Computed values

Within r²SCAN+SOC, monoclinic cesium tetraiodocadmate (P2<sub>1</sub>/m, no. 11) is found to have a bandgap (r2SCAN, SOC included) of 3.09 eV.
Rb3GaP2 (Ibam) was studied in r²SCAN+SOC, where its bandgap (r2SCAN, SOC included) equals 0.94 eV.
C12H22Cl2MgN10O6 (P-1) was studied in r²SCAN+SOC, where its bandgap (r2SCAN, SOC included) equals 3.18 eV.
Within r²SCAN+SOC, Ba3SrBr8 (I4/mmm) is found to have a bandgap (r2SCAN, SOC included) of 4.89 eV.
C₁₄H₆AgN₇O₃ (Cm, No. 8) was studied in r²SCAN+SOC, where its bandgap (r2SCAN, SOC included) equals 1.56 eV.
Within r²SCAN+SOC, Sn<sub>4</sub>SiS<sub>6</sub> (Cc, no. 9) is found to have a bandgap (r2SCAN, SOC included) of 1.52 eV.
C<sub>36</sub>H<sub>36</sub>N<sub>2</sub>O<sub>3</sub>Zn (C2, no. 5) was studied in r²SCAN+SOC, where its bandgap (r2SCAN, SOC included) equals 2.03 eV.
NaSrCoH<sub>6</sub> (F-43m, no. 216) was studied in r²SCAN+SOC, where its bandgap (r2SCAN, SOC included) equals 2.47 eV.
alpha-iodic acid was studied in r²SCAN+SOC, where its bandgap (r2SCAN, SOC included) equals 3.42 eV.
Sb<sub>2</sub>OSe<sub>2</sub> (C2/m, no. 12) was studied in r²SCAN+SOC, where its bandgap (r2SCAN, SOC included) equals 1.05 eV.
Na<sub>3</sub>V<sub>5</sub>O<sub>14</sub> (P31m, no. 157) was studied in r²SCAN+SOC, where its bandgap (r2SCAN, SOC included) equals 2.51 eV.
Li<sub>5</sub>CuS<sub>3</sub> (C2/c, no. 15) was studied in r²SCAN+SOC, where its bandgap (r2SCAN, SOC included) equals 2.56 eV.